Simulation summary

RPBE//rev-vdW-DF2 gives CH₃O(ads) → CH₃(ads) + O(ads) on hexagonal MoSi₂(101̄1) (Si termination) an activation energy from the adsorbed reactant of 1.72 eV. RPBE//rev-vdW-DF2 gives the reaction Ru(Me-amd)2(CO)2* → Ru(Me-amd)2(CO)* + CO* on Ru(0001) precovered with 12.6 Si per nm² (1.59 nm² cell, Me-amd: N,N'-dimethylacetamidinate) (remark: the surface itself rearranges; an adsorbed state may be short-lived; the layer has a lower arrangement that the search missed; the layer rearranges into a lower form than its reference; the search may have missed a lower arrangement of the layer; DFT didn't follow the whole path; the reactant is unbound in this method, so this means little) an activation energy from the adsorbed reactant of 1.61 eV. r²SCAN+rVV10//rev-vdW-DF2 predicts that the IrH(a) → Ir(a) + H(a) dissociation step on the Ir(111) facet (remark: the same calculation in rev-vdW-DF2 missed its lab check) has an activation energy from the adsorbed reactant of 0.43 eV. rev-vdW-DF2 predicts that the reaction Al(C2H5)(EtCp)* → Al(EtCp)* + C2H5* on Al/Co-terminated CoAl(110) (remark: this method missed its lab check; the program warned about an electronic state) has an activation energy from the adsorbed reactant of 1.24 eV. RPBE//rev-vdW-DF2 gives CH₂CHCH* ⟶ CHCHCH* + H* at the Si-terminated (011) facet of RhSi (MnP structure type, lattice constants b < a < c) an activation energy from the adsorbed reactant of 0.80 eV. RPBE//rev-vdW-DF2 predicts that AlH₂–N(CH₃)₃ bond cleavage in adsorbed AlH₂(N(CH₃)₃), leaving AlH₂* and N(CH₃)₃*, on the Al/Ni-terminated (110) surface of NiAl has an activation energy from the adsorbed reactant of 0.56 eV. optB88-vdW//rev-vdW-DF2 gives the cleavage of adsorbed TaNCl₃ into adsorbed TaCl₃ and one N adatom on the N-terminated (101̄1) face of epsilon-TaN (remark: the same calculation in rev-vdW-DF2 missed its lab check; the saddle is mainly another motion than the bond's breaking) an activation energy from the adsorbed reactant of 1.73 eV. rev-vdW-DF2 gives Ni(CH₂CHCH₂)₂(ads) → Ni(CH₂CHCH₂)(ads) + CH₂CHCH₂(ads) on δ-Ni₂Si(100) with Ni termination, axes b < a < c (remark: this method missed its lab check) an activation energy from the adsorbed reactant of 0.16 eV and a transition-state energy referenced to the vapor-phase reactant of -2.71 eV. RPBE//rev-vdW-DF2 predicts that *SiH₂N(C(CH₃)(NCH₃))(CH₃) → *SiHN(C(CH₃)(NCH₃))(CH₃) + *H over Cu(111) has an activation energy from the adsorbed reactant of 0.57 eV. r²SCAN+rVV10//rev-vdW-DF2 gives CH₃CHCH_ads → CH₂CHCH_ads + H_ads on aluminum-terminated RuAl(100) (remark: the same calculation in rev-vdW-DF2 missed its lab check) an activation energy from the adsorbed reactant of 1.37 eV. r²SCAN+rVV10//rev-vdW-DF2 predicts that the reaction PhEt* → cyclo[C(CHCH3)CHCHCHCHCH]* + H* on Mo(321) (PhEt: ethylbenzene) (remark: the same calculation in rev-vdW-DF2 missed its lab check) has an activation energy from the adsorbed reactant of 0.19 eV and a transition-state energy referenced to the vapor-phase reactant of -2.81 eV. rev-vdW-DF2 predicts that RhCl₃* dissociation to RhCl₂* + Cl* at the (211) surface of rhodium (remark: this method missed its lab check; it probably has a faster way to split) has an activation energy from the adsorbed reactant of 0.04 eV and a transition-state energy referenced to the vapor-phase reactant of -6.18 eV.